HSE06 + transition-state theory with r²SCAN prefactors predicts that interstitial hydrogen in low-density amorphous InGaZnO$_4$ (5.53 g/cm³) (N = 168 atoms, sample 1) (remark: a learned potential made the glass; the activation energy is too high, to judge by measurements) has an E$_a$ from an Arrhenius fit of the defect diffusivity over 100–400 °C, charge state +1 of 1.15 eV and an Arrhenius pre-exponential of the diffusivity as log10(D$_0$ in cm²/s), q = +1, T = 100–400 °C of -1.0.